Calculated properties

When an In atom (bonded to 6 O; to 5 O without the defect; 3.31 Å from the defect) at an O vacancy with one H 3.4 Å away (charge -1; as H on metal; the missing O was bonded to 2 In, 1 Ga and 1 Zn; the metals nearest to the vacant site are In at 1.9 Å, In at 1.9 Å, In at 2.5 Å, Zn at 2.5 Å and Ga at 3.3 Å) in amorphous multicomponent oxide with In, Ga and Zn cations in a mole ratio of 3:1:1 is calculated with r²SCAN (remark: such values missed their lab check, which had only other elements; a learned potential made the glass; metals trap two of the electrons, and in HSE06 such forms are almost never as stable as charge +1), the ¹¹⁵In quadrupolar coupling constant C_Q is -124 MHz and the asymmetry parameter η of the electric field gradient tensor is 0.34.
We ran r²SCAN on an In atom (bonded to 6 O at 2.11 to 2.37 Å) in amorphous In-Ga-Zn oxide (In:Ga:Zn = 3:2:1) (defect-free, quenched sample 6) (remark: such values missed their lab check, which had only other elements; a learned potential made the glass) and found that its ¹¹⁵In quadrupolar coupling constant C_Q is 199 MHz and its asymmetry parameter η of the electric field gradient tensor is 0.20.
We ran r²SCAN on an In atom (bonded to 4 O; to 5 O without the defect; 3.47 Å from the defect) at interstitial H (charge -1; as H on metal; nearest metals In at 1.8 Å, In at 2.0 Å, Ga at 2.7 Å, In at 3.5 Å and In at 3.6 Å) in amorphous indium-gallium oxide (2:1 In:Ga) (remark: such values missed their lab check, which had only other elements; a learned potential made the glass; usually not the lowest form at this charge; includes a lasting rearrangement of the glass) and found that its ¹¹⁵In quadrupolar coupling constant C_Q is -296 MHz and its asymmetry parameter η of the electric field gradient tensor is 0.54.
We ran HSE06 on r2SCAN geometries on an In atom (bonded to 6 O; to 5 O without the defect; 3.09 Å from the defect) at interstitial H (charge -1; as a hydroxyl; nearest metals Zn at 2.3 Å, In at 2.6 Å, Ga at 2.8 Å, In at 2.9 Å and Zn at 3.0 Å) in amorphous multicomponent oxide with In, Ga and Zn cations in a mole ratio of 5:1:3 (remark: such values missed their lab check, which had only other elements; a learned potential made the glass; it may ionize in a larger cell; metals trap two of the electrons, and in HSE06 such forms are almost never as stable as charge +1) and found that its ¹¹⁵In quadrupolar coupling constant C_Q is -176 MHz.
We ran LAK on r2SCAN geometries on an In atom (bonded to 5 O; 3.77 Å from the defect) at an O vacancy with one H 2.3 Å away (charge -1; as H on metal; the missing O was bonded to 3 In; the metals nearest to the vacant site are In at 1.3 Å, In at 2.0 Å, In at 2.5 Å, In at 3.7 Å and In at 3.8 Å) in amorphous indium-gallium oxide (3:1 In:Ga) (remark: such values missed their lab check, which had only other elements; a learned potential made the glass; the structure isn't a minimum in HSE06; it may ionize in a larger cell; metals trap two of the electrons, and in HSE06 such forms are almost never as stable as charge +1) and found that its ¹¹⁵In quadrupolar coupling constant C_Q is 131 MHz.
When an In atom (bonded to 5 O at 2.03 to 2.23 Å) in amorphous indium-gallium oxide (1:1 In:Ga) (quenched sample no. 5, free of defects) is calculated with r²SCAN (remark: such values missed their lab check, which had only other elements; a learned potential made the glass), the ¹¹⁵In quadrupolar coupling constant C_Q is -125 MHz and the asymmetry parameter η of the electric field gradient tensor is 0.26.
When an In atom (bonded to 5 O at 2.10 to 2.18 Å) in amorphous indium-gallium oxide (1:2 In:Ga) (quenched sample no. 4, free of defects) is calculated with HSE06 on r2SCAN geometries (remark: such values missed their lab check, which had only other elements; a learned potential made the glass), the ¹¹⁵In quadrupolar coupling constant C_Q is 256 MHz.
We ran HSE06 on r2SCAN geometries on an In atom (bonded to 6 O at 2.08 to 2.59 Å) in amorphous multicomponent oxide with In, Ga and Zn cations in a mole ratio of 2:1:3 (quenched sample no. 6, free of defects) (remark: such values missed their lab check, which had only other elements; a learned potential made the glass; the sign means little, as η is near 1) and found that its ¹¹⁵In quadrupolar coupling constant C_Q is 166 MHz.
When an In atom (bonded to 5 O; to 6 O without the defect; 2.52 Å from the defect) at an O vacancy holding one H (charge +1; as H on metal; the missing O was bonded to 1 In and 2 Ga; nearest metals Ga at 1.6 Å, In at 2.5 Å, Ga at 2.8 Å, Ga at 2.8 Å and In at 3.2 Å) in amorphous multicomponent oxide with In, Ga and Zn cations in a mole ratio of 2:3:1 is calculated with LAK on r2SCAN geometries (remark: such values missed their lab check, which had only other elements; a learned potential made the glass; includes a lasting rearrangement of the glass), the ¹¹⁵In quadrupolar coupling constant C_Q is 332 MHz.
When an In atom (bonded to 5 O; 3.61 Å from the defect) at an O vacancy holding one H (charge -1; as H on metal; the missing O was bonded to 3 Ga; nearest metals Ga at 2.0 Å, Ga at 2.2 Å, Ga at 2.2 Å, Ga at 3.4 Å and In at 3.5 Å) in amorphous indium-gallium oxide (1:5 In:Ga) is calculated with HSE06 on r2SCAN geometries (remark: such values missed their lab check, which had only other elements; a learned potential made the glass; it may ionize in a larger cell; metals trap two of the electrons, and in HSE06 such forms are almost never as stable as charge +1), the ¹¹⁵In quadrupolar coupling constant C_Q is -303 MHz.
We ran r²SCAN on an In atom (bonded to 6 O at 2.07 to 2.38 Å) (the higher in coupling of 2 such) in amorphous In-Zn oxide (In:Zn = 2:1) (defect-free, quenched sample 7) (remark: such values missed their lab check, which had only other elements; a learned potential made the glass; the sign means little, as η is near 1) and found that its ¹¹⁵In quadrupolar coupling constant C_Q is 247 MHz and its asymmetry parameter η of the electric field gradient tensor is 0.97.
We ran HSE06 on r2SCAN geometries on an In atom (bonded to 5 O; 2.27 Å from the defect) at an O vacancy holding two H (charge 0; as two H on metals; the missing O was bonded to 3 In; nearest metals In at 1.8 Å, In at 2.3 Å, In at 2.4 Å, In at 3.1 Å and In at 3.3 Å) in amorphous indium-zinc oxide (5:1 In:Zn) (remark: such values missed their lab check, which had only other elements; a learned potential made the glass) and found that its ¹¹⁵In quadrupolar coupling constant C_Q is 309 MHz.
We ran r²SCAN on an In atom (bonded to 6 O at 2.11 to 2.58 Å) in amorphous In2O3 (quenched sample no. 5, free of defects) (remark: such values missed their lab check, which had only other elements; a learned potential made the glass) and found that its ¹¹⁵In quadrupolar coupling constant C_Q is 217 MHz and its asymmetry parameter η of the electric field gradient tensor is 0.51.
We ran HSE06 on r2SCAN geometries on an In atom (bonded to 5 O; 3.70 Å from the defect) at an O vacancy holding two H (charge 0; as two H on metals; the missing O was bonded to 3 In; nearest metals In at 2.1 Å, In at 2.2 Å, In at 2.2 Å, In at 3.0 Å and In at 3.4 Å) in amorphous multicomponent oxide with In, Ga and Zn cations in a mole ratio of 4:1:1 (remark: such values missed their lab check, which had only other elements; a learned potential made the glass) and found that its ¹¹⁵In quadrupolar coupling constant C_Q is 271 MHz.
We ran HSE06 on r2SCAN geometries on an In atom (bonded to 5 O; to 6 O without the defect; 2.48 Å from the defect) at an O vacancy (charge 0; the missing O was bonded to 1 In and 3 Ga; nearest metals Ga at 1.5 Å, Ga at 2.0 Å, Ga at 2.4 Å, In at 2.5 Å and Ga at 3.2 Å) in amorphous multicomponent oxide with In, Ga and Zn cations in a mole ratio of 1:4:1 (remark: such values missed their lab check, which had only other elements; a learned potential made the glass) and found that its ¹¹⁵In quadrupolar coupling constant C_Q is 215 MHz.
We ran LAK on r2SCAN geometries on an In atom (bonded to 6 O; 3.89 Å from the defect) at interstitial H (charge -1; as H on metal; nearest metals In at 1.9 Å, In at 2.0 Å, Zn at 2.5 Å, In at 3.0 Å and In at 3.6 Å) in amorphous In-Ga-Zn oxide (In:Ga:Zn = 10:1:1) (remark: such values missed their lab check, which had only other elements; a learned potential made the glass; usually not the lowest form at this charge; the sign means little, as η is near 1) and found that its ¹¹⁵In quadrupolar coupling constant C_Q is -168 MHz.
We ran HSE06 on r2SCAN geometries on an In atom (bonded to 5 O at 2.05 to 2.44 Å) in amorphous indium-zinc oxide (1:1 In:Zn) (quenched sample no. 7, free of defects) (remark: such values missed their lab check, which had only other elements; a learned potential made the glass) and found that its ¹¹⁵In quadrupolar coupling constant C_Q is 206 MHz.
When an In atom (bonded to 5 O at 2.09 to 2.22 Å) (the higher in coupling of 2 such) in amorphous indium-zinc oxide (1:2 In:Zn) (quenched sample no. 7, free of defects) is calculated with HSE06 on r2SCAN geometries (remark: such values missed their lab check, which had only other elements; a learned potential made the glass), the ¹¹⁵In quadrupolar coupling constant C_Q is 212 MHz.
When an In atom (bonded to 5 O; 3.52 Å from the defect) at an O vacancy holding two H (charge 0; as two H on metals; the missing O was bonded to 4 Zn; nearest metals Zn at 1.7 Å, Zn at 2.0 Å, Zn at 2.1 Å, Zn at 2.6 Å and In at 3.1 Å) in amorphous In-Zn oxide (In:Zn = 1:5) is calculated with r²SCAN (remark: such values missed their lab check, which had only other elements; a learned potential made the glass), the ¹¹⁵In quadrupolar coupling constant C_Q is -101 MHz and the asymmetry parameter η of the electric field gradient tensor is 0.71.
When an In atom (bonded to 6 O; 3.49 Å from the defect) at an O vacancy with one H 3.6 Å away (charge -1; as H on metal; the missing O was bonded to 3 In and 1 Ga; the metals nearest to the vacant site are Zn at 1.5 Å, Ga at 1.6 Å, In at 2.5 Å, Zn at 2.8 Å and Zn at 3.5 Å) in amorphous In-Ga-Zn oxide (In:Ga:Zn = 3:1:2) is calculated with HSE06 on r2SCAN geometries (remark: such values missed their lab check, which had only other elements; a learned potential made the glass; it may ionize in a larger cell; metals trap two of the electrons, and in HSE06 such forms are almost never as stable as charge +1), the ¹¹⁵In quadrupolar coupling constant C_Q is -396 MHz.